Simulation summary

Q: What does G0W0@ωB97X-D3(BJ)//ωB97X-D3(BJ) give for gaseous SiMe3(CF3) (name: trimethyl(trifluoromethyl)silane) (remark: not checked against measurements)?
A: The binding energy of occupied level 13 counted down from the HOMO, degenerate levels counted once is 22.6 eV, the binding energy of occupied level 14 counted down from the HOMO, degenerate levels counted once is 22.8 eV, the binding energy of occupied level 15 counted down from the HOMO, degenerate levels counted once is 23.7 eV, the binding energy of occupied level 16 counted down from the HOMO, degenerate levels counted once is 37.6 eV and the binding energy of occupied level 17 counted down from the HOMO, degenerate levels counted once is 40.0 eV.